When the elementary step CH3OH* + Cl* ⟶ CH3O* + HCl* on Cl-precovered Mo(321) at 7.2 Cl per nm² (periodic surface cell of 1.11 square nanometres) is calculated with harmonic transition-state theory on optB88-vdW//rev-vdW-DF2 (remark: the same calculation in rev-vdW-DF2 missed its lab check on clean surfaces' barriers; the barrier may be too high, as the path starts above the reactants' lowest state), the log10 of the forward rate constant in s⁻¹ at 200 °C, per site at unit coverages is 2.0, the log10 of the forward rate constant in s⁻¹ at 300 °C, per site at unit coverages is 3.7, the log10 of the forward rate constant in s⁻¹ at 400 °C, per site at unit coverages is 5.0 and the 300 °C reverse rate constant per site at unit coverages, log10(k/s⁻¹) is 8.0.